First-principles data

Q: What does HSE03 give for the (0001) face of AmCl$_3$ (americium(III) chloride) (space group #176) (8.2 Å thick film)?
A: The net magnetization is 1.50 μ_B/atom.